Task: estimate the GGA-PBEsol result for LiF (space group P63/mmc) (partner: Li(001)).
Answer: Wad on Li(001) (PBEsol) 0.21 J m-2, wetting ratio Wad/2γ with Li(001) (PBEsol) 0.21 and interface energy with Li(001) (PBEsol) 0.57 J m-2